monoclinic WMoGe2Si2 in Cm, monoclinic, biaxial ε∥ = +1%, (001) plane
functional: PBEsol
a-axis lattice constant: 8.086 Å
lattice constant b: 4.647 Å
lattice constant c: 9.169 Å
mass density: 9.276 g cm⁻³
mean nearest-neighbour distance: 2.620 Å
min. W–1NN distance: 2.585 Å

rhombohedral bismuth sulfide (Bi2S3) in R-3m, rhombohedral
functional: PBE+D3(BJ)
a-axis lattice constant: 4.011 Å
lattice constant c: 27.35 Å
mass density: 6.719 g cm⁻³
mean nearest-neighbour distance: 2.777 Å
min. S–1NN distance: 2.730 Å
longest S bond length in the first coordination shell: 2.965 Å
observed: Bi2S3 (bismuthinite, Pnma): density 6.78 g/cm³ (natural mineral)